Relaxed structures from a DFT study of a free-standing 0.85 nm thick (11-20) film of Al3Ir (P63/mmc); 4 atomic layers

They can include metastable forms, forms that only their symmetry keeps from distorting, and reference structures, such as a clean host or a free molecule. Many lattices were held, and may come from another functional.

A film (24 Al and 8 Ir atoms), relaxed in PBEsol:
32
Lattice="7.3947 0 0 0 7.7377 0 0 0 21.4" pbc="T T F"
Al 6.193 0.616 7.42
Al 3.624 1.934 7.358
Al 6.193 3.253 7.42
Al 1.201 4.485 7.42
Al 3.771 5.803 7.358
Al 1.201 7.122 7.42
Ir 1.15 1.934 7.666
Ir 6.244 5.803 7.666
Al 2.427 0.601 9.57
Ir 4.801 1.934 9.64
Al 2.427 3.268 9.57
Al 4.967 4.469 9.57
Ir 2.594 5.803 9.64
Al 4.967 7.137 9.57
Al 7.27 1.934 9.675
Al 0.125 5.803 9.675
Al 3.573 1.934 11.725
Al 3.822 5.803 11.725
Al 6.125 0.601 11.83
Ir 1.104 1.934 11.76
Al 6.125 3.268 11.83
Al 1.27 4.469 11.83
Ir 6.291 5.803 11.76
Al 1.27 7.137 11.83
Ir 4.848 1.934 13.734
Ir 2.547 5.803 13.734
Al 2.496 0.616 13.98
Al 7.321 1.934 14.042
Al 2.496 3.253 13.98
Al 4.899 4.485 13.98
Al 0.074 5.803 14.042
Al 4.899 7.122 13.98

A film (24 Al and 8 Ir atoms), relaxed in r2SCAN:
32
Lattice="7.3947 0 0 0 7.7377 0 0 0 21.4" pbc="T T F"
Al 6.197 0.62 7.43
Al 3.631 1.934 7.383
Al 6.197 3.249 7.43
Al 1.198 4.489 7.43
Al 3.764 5.803 7.383
Al 1.198 7.118 7.43
Ir 1.159 1.934 7.664
Ir 6.235 5.803 7.664
Al 2.431 0.606 9.578
Al 2.431 3.263 9.578
Al 4.964 4.475 9.578
Al 4.964 7.132 9.578
Ir 4.82 1.934 9.653
Al 7.283 1.934 9.669
Al 0.111 5.803 9.669
Ir 2.575 5.803 9.653
Ir 1.122 1.934 11.747
Al 3.586 1.934 11.731
Al 3.809 5.803 11.731
Ir 6.272 5.803 11.747
Al 6.128 0.606 11.822
Al 6.128 3.263 11.822
Al 1.266 4.475 11.822
Al 1.266 7.132 11.822
Ir 4.857 1.934 13.736
Ir 2.538 5.803 13.736
Al 2.5 0.62 13.97
Al 7.328 1.934 14.017
Al 2.5 3.249 13.97
Al 4.895 4.489 13.97
Al 0.066 5.803 14.017
Al 4.895 7.118 13.97
